| Crystal | Symmetry | Case | Theory | Remark | Migration barrier (within the (001) plane) [eV] | Upper bound on the migration barrier (in all three dimensions) [eV] | Top of the highest hop in which the guest moves (above the lowest guest-vacancy pair) [eV] |
|---|---|---|---|---|---|---|---|
| WSi2 (tungsten silicide) | I4/mmm, tetragonal | vacancy-mediated germanium diffusion, on Si's site, paired with a vacancy of Si | optB86b-vdW on r2SCAN geometries | not checked against measurements; activation energies built on it missed their lab check | 0.73 | 1.24 | 0.49 |